Relaxed structures from a DFT study of the reaction Si-H* + BCl3 → Si-Cl* + BHCl2 (ligand's swap with surface hydrogen) on Si(100)-(2×1), with one H on each dimer atom

They can include metastable forms, forms that only their symmetry keeps from distorting, and reference structures, such as a clean host or a free molecule. Many lattices were held, and may come from another functional. Learned potentials proposed many of the starting structures, and made any amorphous part.

A slab (1 B, 3 Cl, 24 H and 56 Si atoms), relaxed in r2SCAN+rVV10 with the first 32 atoms held:
84
Lattice="10.8715 0 0 0 10.8715 0 0 0 27.5" pbc="T T F"
H 0.806 0.806 6.005
H 6.239 0.804 6
H 1.912 1.912 6.005
H 7.35 1.914 6
H 3.524 3.524 6.005
H 8.957 3.522 6
H 4.63 4.63 6.005
H 10.068 4.632 6
H 0.804 6.239 6
H 6.242 6.242 6.005
H 7.348 7.348 6.005
H 1.914 7.35 6
H 3.522 8.957 6
H 8.959 8.959 6.005
H 4.632 10.068 6
H 10.066 10.066 6.005
Si 0 0 6.928
Si 5.436 0 6.928
Si 2.718 2.718 6.928
Si 8.154 2.718 6.928
Si 0 5.436 6.928
Si 5.436 5.436 6.928
Si 2.718 8.154 6.928
Si 8.154 8.154 6.928
Si 4.077 1.359 8.287
Si 9.513 1.359 8.287
Si 1.359 4.077 8.287
Si 6.795 4.077 8.287
Si 4.077 6.795 8.287
Si 9.513 6.795 8.287
Si 1.359 9.513 8.287
Si 6.795 9.513 8.287
Si 8.131 0.023 9.643
Si 5.46 2.694 9.642
Si 10.847 2.741 9.641
Si 8.177 5.412 9.64
Si 2.695 5.459 9.642
Si 0.023 8.13 9.643
Si 5.413 8.178 9.641
Si 2.741 10.849 9.64
Si 1.359 1.359 10.912
Si 4.077 4.076 10.914
Si 6.795 6.795 10.912
Si 9.512 9.513 10.917
Si 6.796 1.358 11.083
Si 9.509 4.075 11.079
Si 1.359 6.795 11.081
Si 4.079 9.517 11.079
Si 0.003 0 12.229
Si 2.718 2.716 12.227
Si 5.439 5.435 12.226
Si 8.153 8.151 12.229
Si 5.436 0.002 12.485
Si 8.152 2.717 12.486
Si 10.868 5.432 12.476
Si 2.722 8.157 12.476
Si 9.596 1.285 13.724
Si 4 1.439 13.725
Si 1.432 3.998 13.713
Si 6.714 4.154 13.724
Si 4.157 6.722 13.712
Si 9.437 6.865 13.717
Si 6.869 9.431 13.723
Si 1.289 9.588 13.718
Si 2.215 0.503 14.943
Si 0.515 2.209 14.944
Si 4.912 3.243 14.936
Si 3.214 4.941 14.925
Si 7.65 5.939 14.942
Si 5.945 7.64 14.943
Si 10.377 8.649 14.932
Si 8.68 10.346 14.914
H 2.596 0.123 16.335
H 0.144 2.592 16.338
H 5.259 2.896 16.339
H 2.836 5.321 16.317
H 8.029 5.557 16.335
H 5.561 8.011 16.337
H 10.74 8.285 16.334
H 8.328 10.7 16.317
Cl 5.718 0.295 17.777
Cl 7.854 2.435 17.791
B 7.279 0.87 18.297
Cl 8.249 10.767 19.362

A slab (1 B, 3 Cl, 24 H and 56 Si atoms), relaxed in r2SCAN+rVV10 with the first 32 atoms held:
84
Lattice="10.8715 0 0 0 10.8715 0 0 0 27.5" pbc="T T F"
H 0.806 0.806 6.005
H 6.239 0.804 6
H 1.912 1.912 6.005
H 7.35 1.914 6
H 3.524 3.524 6.005
H 8.957 3.522 6
H 4.63 4.63 6.005
H 10.068 4.632 6
H 0.804 6.239 6
H 6.242 6.242 6.005
H 7.348 7.348 6.005
H 1.914 7.35 6
H 3.522 8.957 6
H 8.959 8.959 6.005
H 4.632 10.068 6
H 10.066 10.066 6.005
Si 0 0 6.928
Si 5.436 0 6.928
Si 2.718 2.718 6.928
Si 8.154 2.718 6.928
Si 0 5.436 6.928
Si 5.436 5.436 6.928
Si 2.718 8.154 6.928
Si 8.154 8.154 6.928
Si 4.077 1.359 8.287
Si 9.513 1.359 8.287
Si 1.359 4.077 8.287
Si 6.795 4.077 8.287
Si 4.077 6.795 8.287
Si 9.513 6.795 8.287
Si 1.359 9.513 8.287
Si 6.795 9.513 8.287
Si 8.128 0.025 9.644
Si 5.46 2.694 9.646
Si 10.846 2.737 9.638
Si 8.174 5.412 9.642
Si 2.697 5.456 9.641
Si 0.022 8.131 9.642
Si 5.416 8.18 9.637
Si 2.742 10.851 9.641
Si 1.355 1.359 10.913
Si 4.077 4.075 10.919
Si 6.795 6.801 10.913
Si 9.509 9.515 10.916
Si 6.795 1.359 11.092
Si 9.498 4.058 11.074
Si 1.361 6.793 11.075
Si 4.096 9.527 11.074
Si 10.868 0.001 12.232
Si 2.715 2.712 12.23
Si 5.441 5.439 12.227
Si 8.152 8.158 12.235
Si 10.861 5.413 12.448
Si 2.74 8.164 12.448
Si 5.444 0.009 12.507
Si 8.144 2.71 12.505
Si 3.992 1.443 13.742
Si 1.411 3.994 13.7
Si 6.709 4.162 13.737
Si 4.16 6.742 13.699
Si 9.435 6.834 13.685
Si 1.318 9.589 13.685
Si 9.595 1.278 13.752
Si 6.874 9.431 13.758
Si 2.207 0.497 14.95
Si 4.857 3.297 14.911
Si 3.169 4.985 14.894
Si 7.655 5.943 14.949
Si 10.45 8.574 14.872
Si 8.765 10.263 14.911
Si 0.515 2.209 14.957
Si 5.944 7.636 14.959
H 6.808 1.434 15.834
H 2.565 0.095 16.338
H 0.14 2.596 16.348
H 2.804 5.353 16.293
H 8.055 5.576 16.336
H 5.555 8.007 16.349
H 10.803 8.222 16.277
H 5.124 3.039 16.351
B 6.635 1.523 17.007
Cl 8.563 10.498 16.989
Cl 5.389 0.554 17.768
Cl 7.509 2.737 17.916

A slab (1 B, 3 Cl, 24 H and 56 Si atoms), relaxed in r2SCAN+rVV10 with the first 32 atoms held:
84
Lattice="10.8715 0 0 0 10.8715 0 0 0 27.5" pbc="T T F"
H 0.806 0.806 6.005
H 6.239 0.804 6
H 1.912 1.912 6.005
H 7.35 1.914 6
H 3.524 3.524 6.005
H 8.957 3.522 6
H 4.63 4.63 6.005
H 10.068 4.632 6
H 0.804 6.239 6
H 6.242 6.242 6.005
H 7.348 7.348 6.005
H 1.914 7.35 6
H 3.522 8.957 6
H 8.959 8.959 6.005
H 4.632 10.068 6
H 10.066 10.066 6.005
Si 0 0 6.928
Si 5.436 0 6.928
Si 2.718 2.718 6.928
Si 8.154 2.718 6.928
Si 0 5.436 6.928
Si 5.436 5.436 6.928
Si 2.718 8.154 6.928
Si 8.154 8.154 6.928
Si 4.077 1.359 8.287
Si 9.513 1.359 8.287
Si 1.359 4.077 8.287
Si 6.795 4.077 8.287
Si 4.077 6.795 8.287
Si 9.513 6.795 8.287
Si 1.359 9.513 8.287
Si 6.795 9.513 8.287
Si 8.13 0.023 9.642
Si 5.459 2.694 9.642
Si 10.849 2.741 9.641
Si 8.177 5.412 9.64
Si 2.695 5.458 9.642
Si 0.023 8.13 9.642
Si 5.413 8.179 9.641
Si 2.743 10.848 9.641
Si 1.362 1.36 10.912
Si 4.076 4.075 10.916
Si 6.795 6.795 10.91
Si 9.511 9.511 10.914
Si 6.793 1.357 11.083
Si 9.51 4.075 11.079
Si 1.36 6.795 11.08
Si 4.079 9.515 11.081
Si 0.002 0 12.221
Si 2.719 2.714 12.232
Si 5.438 5.436 12.224
Si 8.151 8.152 12.229
Si 5.435 0.001 12.489
Si 8.15 2.718 12.481
Si -0.001 5.433 12.477
Si 2.722 8.155 12.477
Si 9.593 1.284 13.711
Si 4.001 1.437 13.733
Si 1.433 4 13.718
Si 6.715 4.154 13.718
Si 4.157 6.719 13.714
Si 9.435 6.865 13.716
Si 6.868 9.431 13.726
Si 1.284 9.59 13.712
Si 2.203 0.506 14.939
Si 0.504 2.211 14.938
Si 4.922 3.24 14.938
Si 3.219 4.938 14.93
Si 7.649 5.937 14.938
Si 5.945 7.637 14.944
Si 10.374 8.651 14.926
Si 8.677 10.353 14.913
H 2.56 0.119 16.335
H 0.12 2.583 16.332
H 5.292 2.897 16.338
H 2.845 5.316 16.324
H 8.027 5.556 16.331
H 5.563 7.998 16.34
H 10.744 8.286 16.326
H 8.332 10.725 16.314
Cl 5.468 0.084 17.539
B 6.981 0.439 18.325
Cl 7.642 2.048 18.256
Cl 7.799 10.068 19.228

A slab (1 B, 3 Cl, 24 H and 56 Si atoms), relaxed in r2SCAN+rVV10 with the first 32 atoms held:
84
Lattice="10.8715 0 0 0 10.8715 0 0 0 27.5" pbc="T T F"
H 0.806 0.806 6.005
H 6.239 0.804 6
H 1.912 1.912 6.005
H 7.35 1.914 6
H 3.524 3.524 6.005
H 8.957 3.522 6
H 4.63 4.63 6.005
H 10.068 4.632 6
H 0.804 6.239 6
H 6.242 6.242 6.005
H 7.348 7.348 6.005
H 1.914 7.35 6
H 3.522 8.957 6
H 8.959 8.959 6.005
H 4.632 10.068 6
H 10.066 10.066 6.005
Si 0 0 6.928
Si 5.436 0 6.928
Si 2.718 2.718 6.928
Si 8.154 2.718 6.928
Si 0 5.436 6.928
Si 5.436 5.436 6.928
Si 2.718 8.154 6.928
Si 8.154 8.154 6.928
Si 4.077 1.359 8.287
Si 9.513 1.359 8.287
Si 1.359 4.077 8.287
Si 6.795 4.077 8.287
Si 4.077 6.795 8.287
Si 9.513 6.795 8.287
Si 1.359 9.513 8.287
Si 6.795 9.513 8.287
Si 8.13 0.023 9.642
Si 5.459 2.694 9.642
Si 10.847 2.741 9.641
Si 8.177 5.412 9.64
Si 2.695 5.458 9.642
Si 0.023 8.13 9.642
Si 5.413 8.178 9.641
Si 2.742 10.849 9.64
Si 1.36 1.36 10.912
Si 4.077 4.075 10.915
Si 6.794 6.794 10.911
Si 9.512 9.512 10.915
Si 6.795 1.358 11.083
Si 9.509 4.074 11.08
Si 1.359 6.794 11.08
Si 4.079 9.516 11.08
Si 0.003 0 12.226
Si 2.718 2.715 12.228
Si 5.438 5.435 12.226
Si 8.153 8.151 12.227
Si 5.436 0.003 12.487
Si 8.151 2.717 12.485
Si 10.869 5.431 12.476
Si 2.722 8.156 12.475
Si 9.594 1.283 13.72
Si 4 1.439 13.728
Si 1.43 3.998 13.714
Si 6.714 4.153 13.724
Si 4.156 6.722 13.711
Si 9.435 6.863 13.715
Si 6.869 9.43 13.723
Si 1.29 9.59 13.714
Si 2.211 0.505 14.943
Si 0.51 2.209 14.943
Si 4.911 3.244 14.936
Si 3.213 4.941 14.924
Si 7.648 5.939 14.941
Si 5.944 7.639 14.941
Si 10.379 8.647 14.925
Si 8.682 10.343 14.913
H 2.587 0.121 16.336
H 0.134 2.59 16.336
H 5.259 2.904 16.341
H 2.837 5.32 16.318
H 8.028 5.558 16.334
H 5.56 8.01 16.334
H 10.744 8.282 16.326
H 8.34 10.692 16.32
Cl 5.642 0.255 17.672
Cl 7.791 2.375 17.842
B 7.178 0.805 18.284
Cl 8.082 10.669 19.376

A slab (1 B, 3 Cl, 24 H and 56 Si atoms), relaxed in r2SCAN+rVV10 with the first 32 atoms held:
84
Lattice="10.8715 0 0 0 10.8715 0 0 0 27.5" pbc="T T F"
H 0.806 0.806 6.005
H 6.239 0.804 6
H 1.912 1.912 6.005
H 7.35 1.914 6
H 3.524 3.524 6.005
H 8.957 3.522 6
H 4.63 4.63 6.005
H 10.068 4.632 6
H 0.804 6.239 6
H 6.242 6.242 6.005
H 7.348 7.348 6.005
H 1.914 7.35 6
H 3.522 8.957 6
H 8.959 8.959 6.005
H 4.632 10.068 6
H 10.066 10.066 6.005
Si 0 0 6.928
Si 5.436 0 6.928
Si 2.718 2.718 6.928
Si 8.154 2.718 6.928
Si 0 5.436 6.928
Si 5.436 5.436 6.928
Si 2.718 8.154 6.928
Si 8.154 8.154 6.928
Si 4.077 1.359 8.287
Si 9.513 1.359 8.287
Si 1.359 4.077 8.287
Si 6.795 4.077 8.287
Si 4.077 6.795 8.287
Si 9.513 6.795 8.287
Si 1.359 9.513 8.287
Si 6.795 9.513 8.287
Si 8.13 0.023 9.642
Si 5.459 2.694 9.641
Si 10.848 2.743 9.641
Si 8.177 5.414 9.641
Si 2.694 5.459 9.642
Si 0.022 8.13 9.642
Si 5.413 8.177 9.642
Si 2.743 10.848 9.64
Si 1.362 1.36 10.91
Si 4.076 4.075 10.913
Si 6.796 6.795 10.915
Si 9.511 9.511 10.914
Si 6.794 1.359 11.081
Si 9.512 4.079 11.081
Si 1.357 6.794 11.082
Si 4.077 9.512 11.081
Si 0.005 -0.001 12.22
Si 2.717 2.718 12.228
Si 5.436 5.433 12.225
Si 8.153 8.154 12.233
Si 5.435 0 12.483
Si 8.152 2.722 12.479
Si 10.87 5.437 12.486
Si 2.718 8.152 12.48
Si 9.596 1.286 13.705
Si 3.999 1.437 13.721
Si 1.436 3.999 13.723
Si 6.717 4.155 13.721
Si 4.154 6.714 13.712
Si 9.434 6.873 13.729
Si 6.866 9.434 13.726
Si 1.283 9.591 13.715
Si 2.211 0.505 14.938
Si 0.508 2.206 14.939
Si 4.929 3.225 14.94
Si 3.227 4.929 14.938
Si 7.64 5.944 14.945
Si 5.932 7.643 14.942
Si 10.37 8.665 14.941
Si 8.669 10.369 14.916
H 2.591 0.124 16.331
H 0.123 2.582 16.331
H 5.307 2.845 16.333
H 2.85 5.311 16.331
H 8.016 5.556 16.337
H 5.524 8.017 16.326
H 10.757 8.299 16.334
H 8.299 10.787 16.299
Cl 8.076 8.174 18.245
Cl 6.168 10.495 18.491
B 7.772 9.841 18.654
Cl 9.067 10.83 19.262

A slab (1 B, 3 Cl, 24 H and 56 Si atoms), relaxed in r2SCAN+rVV10 with the first 32 atoms held:
84
Lattice="10.8715 0 0 0 10.8715 0 0 0 27.5" pbc="T T F"
H 0.806 0.806 6.006
H 6.239 0.804 6
H 1.912 1.912 6.006
H 7.35 1.914 6
H 3.524 3.524 6.006
H 8.957 3.522 6
H 4.63 4.63 6.006
H 10.068 4.632 6
H 0.804 6.239 6
H 6.242 6.242 6.006
H 7.348 7.348 6.006
H 1.914 7.35 6
H 3.522 8.957 6
H 8.959 8.959 6.006
H 4.632 10.068 6
H 10.066 10.066 6.006
Si 0 0 6.928
Si 5.436 0 6.928
Si 2.718 2.718 6.928
Si 8.154 2.718 6.928
Si 0 5.436 6.928
Si 5.436 5.436 6.928
Si 2.718 8.154 6.928
Si 8.154 8.154 6.928
Si 4.077 1.359 8.287
Si 9.513 1.359 8.287
Si 1.359 4.077 8.287
Si 6.795 4.077 8.287
Si 4.077 6.795 8.287
Si 9.513 6.795 8.287
Si 1.359 9.513 8.287
Si 6.795 9.513 8.287
Si 8.131 0.025 9.643
Si 5.46 2.695 9.642
Si 10.847 2.741 9.642
Si 8.178 5.411 9.641
Si 2.696 5.459 9.642
Si 0.024 8.131 9.642
Si 5.413 8.176 9.642
Si 2.74 10.848 9.642
Si 1.357 1.358 10.914
Si 4.079 4.077 10.915
Si 6.794 6.79 10.912
Si 9.514 9.515 10.914
Si 6.797 1.362 11.083
Si 9.51 4.075 11.083
Si 1.359 6.795 11.081
Si 4.076 9.512 11.08
Si 10.87 0.003 12.234
Si 2.718 2.717 12.223
Si 5.438 5.433 12.234
Si 8.155 8.15 12.22
Si 5.435 0.003 12.476
Si 8.153 2.72 12.492
Si -0.001 5.434 12.479
Si 2.718 8.154 12.482
Si 9.593 1.288 13.732
Si 3.999 1.436 13.716
Si 1.436 3.999 13.714
Si 6.715 4.153 13.736
Si 4.153 6.719 13.721
Si 9.435 6.871 13.716
Si 6.868 9.432 13.704
Si 1.283 9.59 13.722
Si 2.216 0.505 14.938
Si 0.52 2.211 14.943
Si 4.916 3.224 14.943
Si 3.22 4.93 14.935
Si 7.644 5.954 14.938
Si 5.941 7.653 14.936
Si 10.365 8.657 14.936
Si 8.66 10.353 14.917
H 2.596 0.129 16.331
H 0.171 2.597 16.339
H 5.265 2.839 16.34
H 2.839 5.306 16.329
H 8.027 5.606 16.338
H 5.57 8.039 16.329
H 10.732 8.286 16.334
H 8.252 10.697 16.309
Cl 8.171 2.84 17.439
B 8.28 1.361 18.353
Cl 9.84 0.723 18.786
Cl 6.827 0.558 18.872
